Computed values

| Formula | Symmetry | Functional | Remark | Formation energy per atom [eV/atom] |
|---|---|---|---|---|
| trigonal Hg3SSe5Zn3 | P3m1 | DFT-PBEsol | - | -0.40 |
| hexagonal Cu15Pt | P-6m2 | SevenNet-l3i5 (machine-learned potential) | - | -0.04 |
| hexagonal Ag3Ga | P63/mmc | vdW-DF2 | - | 0.05 |
| Ti2Nb2B3 | R-3m | DFT-PBEsol | - | -0.31 |
| In2BiSb | P-4m2 | SCAN+rVV10 | - | -0.09 |
| orthorhombic Mg2MnN4P | Fmm2 | WC | doubtful: it includes the strain energy of another functional's geometry | -0.92 |
| V2Pt2S6TeSe | Cm | DFT (r2SCAN) | doubtful: it includes the strain energy of another functional's geometry | -0.64 |
| MoSi2-type Zr2Pd | I4/mmm | MACE-MPA-0 (machine-learned potential) | - | -0.50 |
| hexagonal BaBi | P-6m2 | DFT (r2SCAN) | - | -1.08 |
| monoclinic As3GaIn5Sb3 | Cm | WC | doubtful: it includes the strain energy of another functional's geometry | -0.12 |
| rhombohedral AgAl2Cu3Pt2 | R3m | SevenNet-l3i5 (machine-learned potential) | - | -0.41 |
| cubic CrRuTa2 | Fm-3m | SevenNet-l3i5 (machine-learned potential) | - | -0.30 |